Computed values

## HfZr2PtAu2Al3 [Amm2], Ni substituting for Au, 1 in 8
r2SCAN+rVV10 results
substitution energy: 0.3 eV